Simulation summary

formula; symmetry; theory; result
TaPt; Pmma; DFT-r2SCAN; heat of formation -0.67 eV per atom
PdCuAuIn; F-43m; DFT-r2SCAN; "Pd 4d orbital occupancy per atom 9.4; Pd 4d-band center vs. EF (occupied states) -2.95 eV; Cu 3d orbital occupancy per atom 9.8; Cu 3d-band center vs. EF (occupied states) -2.50 eV; Au 5d orbital occupancy per atom 9.6; Au 5d-band center vs. EF (occupied states) -5.19 eV"
Cr2GaC; P63/mmc; DFT-r2SCAN; "reflectance trough wavelength 460 nm; dip reflectance 43 %"
V9Cu; Cmmm; DFT-r2SCAN; "principal EFG component Vzz at the Cu site 2.77 ×10²¹ V/m²; quadrupole asymmetry parameter for copper 0.93; absolute value of the nuclear quadrupole coupling constant of copper 14.8 MHz; maximum copper nuclear quadrupole resonance (NQR) frequency 8.38 MHz"